In3S4 [Fd-3m] by DFT-r2SCAN -> square root of the Fermi-surface average of v_F² 6.01 10⁵ m/s, plasma energy along the a direction 3.55 eV, plasma frequency for light polarized along b 3.55 eV, ħω_p,c 3.55 eV
barium bismuthate [Pm-3m] by DFT-r2SCAN -> square root of the Fermi-surface average of v_F² 8.10 10⁵ m/s
Ge3Te4 [R-3m] by DFT-r2SCAN -> square root of the Fermi-surface average of v_F² 5.68 10⁵ m/s, average in-plane plasma frequency (r2SCAN) 4.45 eV
Nb3B4 [Immm] by DFT-r2SCAN -> square root of the Fermi-surface average of v_F² 6.85 10⁵ m/s, plasma energy along the a direction 6.26 eV, plasma frequency for light polarized along b 5.47 eV, ħω_p,c 5.27 eV
Ta3C2O [C2/m] by DFT-r2SCAN -> square root of the Fermi-surface average of v_F² 5.69 10⁵ m/s, plasma energy along the a direction 2.94 eV, plasma frequency for light polarized along b 5.85 eV, ħω_p,c 4.38 eV
CaNi4B [P6/mmm] by DFT-r2SCAN -> square root of the Fermi-surface average of v_F² 3.21 10⁵ m/s, plasma energy along the a direction 3.11 eV, plasma frequency for light polarized along b 3.11 eV, ħω_p,c 3.26 eV
VIrBe4 [P6_3mc] by DFT-r2SCAN -> square root of the Fermi-surface average of v_F² 3.04 10⁵ m/s, plasma energy along the a direction 3.11 eV, plasma frequency for light polarized along b 3.11 eV, ħω_p,c 2.30 eV
HfNiAu [I4mm] by DFT-r2SCAN -> square root of the Fermi-surface average of v_F² 5.91 10⁵ m/s, plasma energy along the a direction 4.73 eV, plasma frequency for light polarized along b 4.73 eV, ħω_p,c 3.65 eV
Ag5B3 [I4/mcm] by DFT-r2SCAN -> square root of the Fermi-surface average of v_F² 5.72 10⁵ m/s, plasma energy along the a direction 3.57 eV, plasma frequency for light polarized along b 3.57 eV, ħω_p,c 2.77 eV
Ti2As3Se [P4mm] by DFT-r2SCAN -> square root of the Fermi-surface average of v_F² 5.79 10⁵ m/s, plasma energy along the a direction 4.66 eV, plasma frequency for light polarized along b 4.66 eV, ħω_p,c 1.21 eV
ZrCuSn [Pnma] by DFT-r2SCAN -> square root of the Fermi-surface average of v_F² 4.33 10⁵ m/s, plasma energy along the a direction 3.98 eV, plasma frequency for light polarized along b 2.55 eV, ħω_p,c 2.80 eV
InTi4N3 [P6_3/mmc] by DFT-r2SCAN -> square root of the Fermi-surface average of v_F² 2.50 10⁵ m/s, plasma energy along the a direction 1.64 eV, plasma frequency for light polarized along b 1.64 eV, ħω_p,c 1.91 eV
Ca2Ga [C2/m] by DFT-r2SCAN -> square root of the Fermi-surface average of v_F² 3.52 10⁵ m/s, plasma energy along the a direction 3.13 eV, plasma frequency for light polarized along b 2.33 eV, ħω_p,c 2.30 eV, ħω_p,max − ħω_p,min (r²SCAN) 0.92 eV
SrCa2Rh [Pnma] by DFT-r2SCAN -> square root of the Fermi-surface average of v_F² 3.64 10⁵ m/s, plasma energy along the a direction 1.95 eV, plasma frequency for light polarized along b 2.39 eV, ħω_p,c 2.95 eV
Ca2InGe2 [P4/mbm] by DFT-r2SCAN -> square root of the Fermi-surface average of v_F² 5.79 10⁵ m/s, plasma energy along the a direction 4.06 eV, plasma frequency for light polarized along b 4.06 eV, ħω_p,c 3.09 eV
ZrIr [Cmcm] by DFT-r2SCAN -> square root of the Fermi-surface average of v_F² 6.14 10⁵ m/s, plasma energy along the a direction 5.79 eV, plasma frequency for light polarized along b 2.41 eV, ħω_p,c 3.87 eV